Simulation summary

tetragonal Zr2TaSi2 [P4/mbm]
functional: r2SCAN meta-GGA
compression modulus: 165 GPa